Calculated properties

| Formula | Case | Theory | Relative energy E_rel (reference: R3m structure) [meV atom⁻¹] |
|---|---|---|---|
| 2H-silicon carbide | hexagonal wurtzite as starting point | MEAM (force field) | -378.6 |